With transition-state theory on optB88-vdW//r2SCAN+rVV10, we obtain for the reaction [CH3O]* + Mo(CO)6 → [CH3O]Mo(CO)5* + CO at a full inhibitor layer of trimethoxy(propyl)silane (bound by Si(nPr)(OMe)3 → SiC5H13O2* + CH3O*; 1.7 per nm²), less one molecule per cell, on clean TiN (100) facet (1.78 nm² cell, gas at 10 Pa) (remark: not checked against measurements; an upper limit; other bonds change too; with estimated vibrations) a lg(r_net / s⁻¹) per site, competing pathways excluded, T = 150 °C of 4.2, a lg(r_net / s⁻¹) per site, competing pathways excluded, T = 250 °C of 4.1 and a lg(r_net / s⁻¹) per site, competing pathways excluded, T = 350 °C of 4.1.
Calculations on the reaction O-H* + RuCp2 → O-Ru(C5H5)* + CpH (RuCp2 = bis(cyclopentadienyl)ruthenium) on hydroxylated m-HfO₂(1̄11) (2.3 terminal OH/nm², 2.3 bridging OH/nm²) (1.31 nm² cell, gas at 10 Pa) with transition-state theory on HSE06-D3(BJ)//r2SCAN+rVV10 (remark: r2SCAN+rVV10 missed its lab check on sticking probabilities; an upper limit; the reference surface relaxed to a lower form) yield a lg(r_net / s⁻¹) per site, competing pathways excluded, T = 150 °C of -14.4, a lg(r_net / s⁻¹) per site, competing pathways excluded, T = 250 °C of -11.7, a lg(r_net / s⁻¹) per site, competing pathways excluded, T = 350 °C of -9.9 and a lg(r_net / s⁻¹) per site, competing pathways excluded, T = 450 °C of -8.5.
With transition-state theory on HSE06-D3(BJ)//r2SCAN+rVV10, we obtain for the reaction Ru(PhEt)(Et-chd) → Ru(PhEt)* + Et-chd (Ru(PhEt)(Et-chd) = (1-ethyl-1,4-cyclohexadiene)(ethylbenzene)ruthenium) on amorphous SiO₂ with a surface F density of 4.1 nm⁻² (1.45 nm² cell, gas at 10 Pa) (remark: r2SCAN+rVV10 missed its lab check on sticking probabilities; a higher saddle may lie on the way; a lower path may exist; a structure isn't fully relaxed; an unconfirmed saddle; an upper limit; crowded by its periodic images; one patch of a glass that a learned potential made; the slab has a lower form) a lg(r_net / s⁻¹) per site, competing pathways excluded, T = 150 °C of -26.3, a lg(r_net / s⁻¹) per site, competing pathways excluded, T = 250 °C of -20.2, a lg(r_net / s⁻¹) per site, competing pathways excluded, T = 350 °C of -16.1 and a lg(r_net / s⁻¹) per site, competing pathways excluded, T = 450 °C of -13.1.